DFT results

Crystal & Space group & Method & Result \\
\hline
AgAu$_4$Zn$_7$ intermetallic & P$\bar{1}$ & r2SCAN meta-GGA & Ag 4d electron count per atom (filled states) 9.9; E$_F$-referenced center of mass of the occupied Ag 4d partial DOS -5.17 eV; Au 5d electron count per atom (filled states) 9.8; E$_F$-referenced center of mass of the occupied Au 5d partial DOS -5.08 eV; Zn 3d electron count per atom (filled states) 10; E$_F$-referenced center of mass of the occupied Zn 3d partial DOS -7.78 eV \\
Ti6ZnIn & P4/mmm & r2SCAN meta-GGA & calculated E$_g$ 0.00 eV \\
Rb$_2$GeOSe$_2$ & C2/m & HSE06 hybrid DFT & calculated E$_g$ 3.32 eV \\
Ni$_2$O(PO$_4$) & I4$_1$/amd & HSE06 hybrid DFT & calculated band gap in one spin channel 4.74 eV \\
C$_{20}$H$_{40}$N$_4$P$_2$ & P$\bar{1}$ & r²SCAN+rVV10 & stiffness coefficient c$_{45}$ 1.4 GPa; stiffness coefficient c$_{46}$ -1.0 GPa; stiffness coefficient c$_{56}$ 0.6 GPa \\
Pd6GeSi2 & P-62m & r2SCAN meta-GGA & Pd–Si nearest-neighbor distance 2.39 Å; Pd–Ge nearest-neighbor distance 2.51 Å \\
MoTiAgO₆ & No. 1 & r2SCAN meta-GGA & electric field gradient V$_{zz}$ at Mo 7.56 ×10²¹ V/m²; asymmetry parameter η of the Mo EFG tensor 0.91; abs(C$_Q$) for Mo 4.02 MHz; highest-frequency Mo NQR line 1.08 MHz \\
Ra4CeMn3O12 & R-3m & r²SCAN+U shifted to the HSE06 gap & n$_o$(589 nm) 2.26; refractive index n$_c$ at 589 nm 2.37 \\